With r2SCAN+rVV10, we obtain for Sc(NH3)Br3 (P-1) a F_vib(50 K) of 141 meV per atom, a F_vib(100 K) of 137 meV per atom, a F_vib(200 K) of 120 meV per atom, a F_vib(298 K) of 96 meV per atom, a F_vib(600 K) of -11 meV per atom and a F_vib(1000 K) of -199 meV per atom.